Calculated properties

compound	symmetry	theory	result
RbPaSe2S	P4/mmm	r2SCAN+rVV10	average partial charge on rubidium by Bader partitioning 0.85 e; average partial charge on protactinium by Bader partitioning 2.23 e; average partial charge on selenium by Bader partitioning -1.01 e; average partial charge on sulfur by Bader partitioning -1.06 e
Ca2AuAl	Amm2	r²SCAN	average partial charge on calcium by Bader partitioning 1.35 e; average partial charge on gold by Bader partitioning -2.43 e; average partial charge on aluminum by Bader partitioning -0.27 e
MoO3	Pc	r2SCAN+rVV10	average partial charge on molybdenum by Bader partitioning 2.88 e; average partial charge on oxygen by Bader partitioning -0.96 e
Ta3Te4Se2	C2/m	r2SCAN+rVV10	average partial charge on tantalum by Bader partitioning 1.34 e; average partial charge on tellurium by Bader partitioning -0.58 e; average partial charge on selenium by Bader partitioning -0.86 e
Sr2V2OF10	Cmce	r2SCAN+U	average partial charge on strontium by Bader partitioning 1.75 e; average partial charge on vanadium by Bader partitioning 2.32 e; average partial charge on oxygen by Bader partitioning -0.65 e; average partial charge on fluorine by Bader partitioning -0.75 e
Tl2MnIn2Cl6	C2/m	r2SCAN+U+rVV10	average partial charge on thallium by Bader partitioning 0.73 e; average partial charge on manganese by Bader partitioning 1.46 e; average partial charge on indium by Bader partitioning 0.77 e; average partial charge on chlorine by Bader partitioning -0.74 e
LuTeCl	Pmmn	r2SCAN+rVV10	average partial charge on lutetium by Bader partitioning 1.93 e; average partial charge on tellurium by Bader partitioning -1.18 e; average partial charge on chlorine by Bader partitioning -0.74 e
CsOsTaO6	Imma	r²SCAN	average partial charge on cesium by Bader partitioning 0.92 e; average partial charge on osmium by Bader partitioning 2.65 e; average partial charge on tantalum by Bader partitioning 3.05 e; average partial charge on oxygen by Bader partitioning -1.10 e
ZrPd3	Pm-3m	r²SCAN	average partial charge on zirconium by Bader partitioning 1.80 e; average partial charge on palladium by Bader partitioning -0.60 e
Ag3Au4Al2	C2/m	r²SCAN	average partial charge on silver by Bader partitioning 0.07 e; average partial charge on gold by Bader partitioning -0.90 e; average partial charge on aluminum by Bader partitioning 1.70 e
Y4PdC2	Cmcm	r²SCAN	average partial charge on yttrium by Bader partitioning 1.62 e; average partial charge on palladium by Bader partitioning -1.91 e; average partial charge on carbon by Bader partitioning -2.29 e
Tl2Te	C2/c	r2SCAN+rVV10	average partial charge on thallium by Bader partitioning 0.36 e; average partial charge on tellurium by Bader partitioning -0.72 e
TiNbCu	P4/nmm	r²SCAN	average partial charge on titanium by Bader partitioning 1.07 e; average partial charge on niobium by Bader partitioning -0.36 e; average partial charge on copper by Bader partitioning -0.71 e
La5Co2Ga	I4/mcm	r²SCAN	average partial charge on lanthanum by Bader partitioning 0.91 e; average partial charge on cobalt by Bader partitioning -1.42 e; average partial charge on gallium by Bader partitioning -1.69 e
Y8PtGa2	C2/m	r²SCAN	average partial charge on yttrium by Bader partitioning 1.01 e; average partial charge on platinum by Bader partitioning -3.15 e; average partial charge on gallium by Bader partitioning -2.46 e
KLaFe(CN)6	P-31c	r²SCAN	average partial charge on potassium by Bader partitioning 0.89 e; average partial charge on lanthanum by Bader partitioning 2.29 e; average partial charge on iron by Bader partitioning 1.06 e; average partial charge on carbon by Bader partitioning 0.88 e; average partial charge on nitrogen by Bader partitioning -1.59 e
CsErTa6Br18	P-31c	r2SCAN+rVV10	average partial charge on cesium by Bader partitioning 0.89 e; average partial charge on erbium by Bader partitioning 2.04 e; average partial charge on tantalum by Bader partitioning 1.27 e; average partial charge on bromine by Bader partitioning -0.59 e
MgNiSn3	Cmmm	r²SCAN	average partial charge on magnesium by Bader partitioning 1.52 e; average partial charge on nickel by Bader partitioning -0.72 e; average partial charge on tin by Bader partitioning -0.27 e
laitakarite (Bi4Se3)	R-3m	r2SCAN+rVV10	average partial charge on bismuth by Bader partitioning 0.58 e; average partial charge on selenium by Bader partitioning -0.77 e
La3Mn2Sn7	Cmmm	r²SCAN	average partial charge on lanthanum by Bader partitioning 1.43 e; average partial charge on manganese by Bader partitioning 0.18 e; average partial charge on tin by Bader partitioning -0.67 e
paracostibite (CoSbS)	-	r²SCAN	average partial charge on cobalt by Bader partitioning 0.25 e; average partial charge on antimony by Bader partitioning 0.47 e; average partial charge on sulfur by Bader partitioning -0.72 e
Cs2Mo4O13	P-1	r²SCAN	average partial charge on cesium by Bader partitioning 0.93 e; average partial charge on molybdenum by Bader partitioning 2.77 e; average partial charge on oxygen by Bader partitioning -0.99 e
Ca5Bi2As2	Cmce	r2SCAN+rVV10	average partial charge on calcium by Bader partitioning 1.38 e; average partial charge on bismuth by Bader partitioning -1.47 e; average partial charge on arsenic by Bader partitioning -1.99 e
MgZrZnIn	Pmmm	r²SCAN	average partial charge on magnesium by Bader partitioning 1.47 e; average partial charge on zirconium by Bader partitioning 0.93 e; average partial charge on zinc by Bader partitioning -1.09 e; average partial charge on indium by Bader partitioning -1.32 e